Calculated properties

Formula; System; Method; Remark; Isotropic component of the ⁶⁹Ga hyperfine coupling tensor [MHz]; ⁶⁹Ga hyperfine tensor principal component with the smallest absolute value [MHz]; Principal value of A(⁶⁹Ga) with the second-largest magnitude [MHz]; Principal ⁶⁹Ga hyperfine coupling constant of largest magnitude [MHz]
amorphous InGaZnO₄; "Ga atom (neighbours O at 1.83, 1.85, 1.90 and 1.90 Å; nearest metal Zn at 3.01 Å; 4.36 Å from the defect) at an O vacancy (charge +1; the missing O was bonded to 2 In, 1 Ga and 1 Zn; nearest metals In at 2.0 Å, Zn at 2.2 Å, Ga at 2.3 Å, In at 2.8 Å and Zn at 3.2 Å)"; LAK on r2SCAN geometries; "not checked against measurements; a learned potential made the glass; it may ionize in a larger cell; the isotropic part lacks core polarization; this form is never the stable one in HSE06"; 132; 128; 128; 140